Computed values

CAM-B3LYP predicts that Mo at the Nb position (MoNb) in KNaLaNbO₅ (P4/nmm, No. 129) (1/4 substitution) has a calculated gap between the highest occupied and lowest unoccupied levels of 5.677 eV and a net μ_spin per cell of 1 Bohr magnetons.
mBEEF predicts that Hf at the Nb position (HfNb) in NbTe₄ (C2/c, No. 15) (1/6 substitution) has a calculated gap between the highest occupied and lowest unoccupied levels of 0.000 eV.
GGA-PBEsol gives a neutral missing N atom (VN) (4-fold site) in BaTiN₂ (P4/nmm, No. 129) (32-atom simulation cell) a calculated gap between the highest occupied and lowest unoccupied levels of 0.000 eV.
HSE06 hybrid DFT predicts that O at the S position (OS) in GeS (R3m, No. 160) (1/16 substitution) (remark: doubtful: the k-points may have missed a band edge, or a crossing of bands) has a calculated gap between the highest occupied and lowest unoccupied levels of 0.164 eV.
r²SCAN+rVV10 predicts that Sb substituting for S in galena (PbS) (Fm-3m) (25% Sb) has a calculated gap between the highest occupied and lowest unoccupied levels of 0.000 eV.
HSE06 hybrid DFT predicts that F substituting for O (site 1 of 4) in Mg3ZnO4 (P4/nmm) (6.25% F) has a calculated gap between the highest occupied and lowest unoccupied levels of 0.000 eV.
DFT-LDA gives neutral Cu in an interstitial position (Cuᵢ) in SnSi₃ (Cm, No. 8) (40-atom simulation cell) a calculated gap between the highest occupied and lowest unoccupied levels of 0.000 eV.
RS-DDH predicts that a neutral missing Cs atom (VCs) in Cs₂KIrH₆ (Fm3̄m, No. 225) (40-atom simulation cell) has a calculated gap between the highest occupied and lowest unoccupied levels of 0.000 eV, a net μ_spin per cell of 1 Bohr magnetons and a maximum site-projected spin moment of 0.252 Bohr magnetons.
HSE06 hybrid DFT predicts that PbCdSn₂Se₄ (P2/m, No. 10) has a calculated gap between the highest occupied and lowest unoccupied levels of 0.000 eV.
GGA-PBEsol predicts that Sb substituting for Te in CuInTe2 (I-42d) (1 in 16) has a calculated gap between the highest occupied and lowest unoccupied levels of 0.000 eV.
DFT-LDA gives B₅N₃As₂ (Cm, No. 8) a calculated gap between the highest occupied and lowest unoccupied levels of 0.038 eV.
GAM predicts that Se substituting for P (site 4 of 4) in In2Ga3P4Sb (Cm) (1 in 12) has a calculated gap between the highest occupied and lowest unoccupied levels of 0.000 eV.
rev-vdW-DF2 gives Ir at the Be position (IrBe) in B3 BeS (1/27 substitution) a calculated gap between the highest occupied and lowest unoccupied levels of 0.126 eV.
HSE06 hybrid DFT predicts that Cl at the O position (ClO) (site 4 of 6) in Ca₂LaRuO₆ (Pc, No. 7) (1/24 substitution) (remark: not the ground state) has a calculated gap between the highest occupied and lowest unoccupied levels of 1.215 eV, a net μ_spin per cell of 11 Bohr magnetons and a maximum site-projected spin moment of 1.889 Bohr magnetons.
OFR2 gives a neutral missing Ge atom (VGe) (site 1 of 5) in Sn₃Ge₅Se₅Te₃ (Pm, No. 6) (32-atom simulation cell) a calculated gap between the highest occupied and lowest unoccupied levels of 0.000 eV.
HSE06+D3(BJ) gives As at the Se position (AsSe) in Pt₅S₈Se₂ (P3̄m1, No. 164) (1/6 substitution) a calculated gap between the highest occupied and lowest unoccupied levels of 0.000 eV.
r²SCAN+SOC predicts that a neutral As vacancy (site 1 of 6) in InGa7P2As6 (P1) (32-atom cell) has a calculated gap between the highest occupied and lowest unoccupied levels of 0.000 eV.
r2SCAN meta-GGA predicts that Ge substituting for Mn (next to 4 Co and 4 Mn) in Mn2CoAl (F-43m) (1 in 16) has a calculated gap between the highest occupied and lowest unoccupied levels of 0.000 eV.
GGA-PBEsol predicts that vanadium at the Sn position in CdSnPSb (I2₁2₁2₁, No. 24) (1/8 substitution) has a calculated gap between the highest occupied and lowest unoccupied levels of 0.000 eV.
HSE06 hybrid DFT predicts that a neutral Hg-on-Te antisite (site 6 of 7) in Cd5Hg2Te7 (Cm) (42-atom cell) has a calculated gap between the highest occupied and lowest unoccupied levels of 0.000 eV, a net μ_spin per cell of 0.000 Bohr magnetons and a maximum site-projected spin moment of 0.062 Bohr magnetons.
HSE06 hybrid DFT gives Sn at the Ga position (SnGa) (site 5 of 6) in InGa₆As₆Sb (Cm, No. 8) (1/18 substitution) a calculated gap between the highest occupied and lowest unoccupied levels of 0.000 eV.
GGA-PBEsol predicts that neutral interstitial P (Pᵢ) in In₈PAs₃Sb₄ (R3m, No. 160) (48-atom simulation cell) (remark: doubtful: the moment doesn't fit the electron count, so bands are partly filled on this k-mesh) has a calculated gap between the highest occupied and lowest unoccupied levels of 0.000 eV.
TASK gives a neutral Mo-on-W antisite defect (MoW) (next to 6 S) in WMoS₂Se₂ (P6̄m2, No. 187) (36-atom simulation cell) a calculated gap between the highest occupied and lowest unoccupied levels of 0.117 eV.
PBEsol+D3(BJ) gives a neutral missing Sb atom (VSb) in full-Heusler Ba₂AuSb (32-atom simulation cell) a calculated gap between the highest occupied and lowest unoccupied levels of 0.000 eV.
GGA-PBEsol gives a neutral Si vacancy (next to 4 Si) in a sheet of Si2Te (24-atom cell) a calculated gap between the highest occupied and lowest unoccupied levels of 0.000 eV.
DD-RSH-CAM predicts that neutral Li in an interstitial position (Liᵢ) in Na₂Te₃Mo₃O₁₆ (C2, No. 5) (24-atom simulation cell) has a calculated gap between the highest occupied and lowest unoccupied levels of 2.415 eV and a net μ_spin per cell of 1 Bohr magnetons.
DFT-LDA predicts that Sb at the Ge position (SbGe) (site 6 of 7) in Ge₇S₂Se₂Te₃ (Cm, No. 8) (1/28 substitution) has a calculated gap between the highest occupied and lowest unoccupied levels of 0.000 eV and a calculated largest energy gap near the Fermi level of 0.208 eV.
optB88-vdW gives a neutral missing In atom (VIn) (site 4 of 6) in In₆GaSb₇ (P1, No. 1) (28-atom simulation cell) a calculated gap between the highest occupied and lowest unoccupied levels of 0.000 eV.
GGA-PBEsol gives Bi substituting for Te (site 1 of 2) in Cd7S2Se3Te2 (Cm) (1 in 6) a calculated gap between the highest occupied and lowest unoccupied levels of 0.000 eV.
HSE06 hybrid DFT gives In at the Ge position (InGe) in Ag₂GeSiTe₄ (Fmm2, No. 42) (1/4 substitution) a calculated gap between the highest occupied and lowest unoccupied levels of 0.000 eV.
DFT-LDA predicts that Sn at the As position (SnAs) (site 2 of 5) in In₄Al₃P₂As₅ (P1, No. 1) (1/10 substitution) has a calculated gap between the highest occupied and lowest unoccupied levels of 0.000 eV.
r2SCAN meta-GGA gives a neutral Sn-on-Te antisite defect (SnTe) in Ag₂ZnSnS₂Te₂ (Fmm2, No. 42) (32-atom simulation cell) a calculated gap between the highest occupied and lowest unoccupied levels of 0.000 eV.